Simulation summary

At the r2SCAN meta-GGA level, the Ru1 Sb1(010) surface (space group Pnma) (5.7 Å film) shows a vacuum work function of 4.58 eV.